monoclinic RuOF [P21/c, no. 14] by r²SCAN => R(450 nm) 29 %, R(550 nm) 34 %, R(633 nm) 37 %, R(650 nm) 38 %
tetragonal CaTaRh2 [P4/mmm, no. 123] by r²SCAN => calcium electric field gradient (V_zz) -3.94 ×10²¹ V/m², quadrupole asymmetry parameter for calcium 0.00, absolute value of the nuclear quadrupole coupling constant of calcium 3.88 MHz, maximum calcium nuclear quadrupole resonance (NQR) frequency 0.832 MHz, tantalum electric field gradient (V_zz) 3.14 ×10²¹ V/m², quadrupole asymmetry parameter for tantalum 0.00
hexagonal Ti5AgSn3 [P63/mcm, no. 193] by r²SCAN => total spin magnetic moment with spin-orbit coupling 2.22 μB per formula unit
tetragonal UPd5Al2 [I4/mmm, no. 139] by r²SCAN => interband part of Im ε(ω) at a photon energy of 3 eV 16, interband part of Im ε(ω) at a photon energy of 5 eV 9.4
monoclinic C8H7N3 [P21/c, no. 14] by HSE06 => computed smallest direct band-gap energy E_g,dir 4.41 eV, computed band gap with SOC 4.41 eV
rhombohedral LuCuO2 [R-3m, no. 166] by r2SCAN + SOC => band gap E_g including spin-orbit coupling (r2SCAN) 2.73 eV
triclinic C6H16F2N4O2 [P1, no. 1] by r2SCAN+rVV10 => formation enthalpy -0.57 eV atom⁻¹
monoclinic MnZrF6·5H2O [C2, no. 5] by r2SCAN+U+rVV10 => nearest-neighbour O–H distance 0.97 angstrom, nearest-neighbour H–F distance 1.58 angstrom, nearest-neighbour Zr–F distance 2.02 angstrom, nearest-neighbour Mn–O distance 2.11 angstrom
Ba10Co7Ir3O30 [Cm] by r2SCAN+U => crystallographic density D_x 6.98 g cm⁻³, formation enthalpy with spin-orbit coupling -1.953 eV atom⁻¹
InVBr2F [P4/mmm] by r2SCAN+U => indium electric field gradient (V_zz) -0.43 ×10²¹ V/m², quadrupole asymmetry parameter for indium 0.00, absolute value of the nuclear quadrupole coupling constant of indium 7.97 MHz, maximum indium nuclear quadrupole resonance (NQR) frequency 1.33 MHz, vanadium electric field gradient (V_zz) -7.66 ×10²¹ V/m², quadrupole asymmetry parameter for vanadium 0.00
tetragonal Ca2YRh4Sb3 [P-4m2, no. 115] by r²SCAN => ρλ figure of merit along the worst transport axis 29.9 ×10⁻¹⁶ Ω m²
tetragonal Rh3IrPt4 [I4/mmm, no. 139] by r²SCAN => ⟨V_Bader⟩(Rh) 13.4 Å^3, ⟨V_Bader⟩(Ir) 14.9 Å^3, ⟨V_Bader⟩(Pt) 15.3 Å^3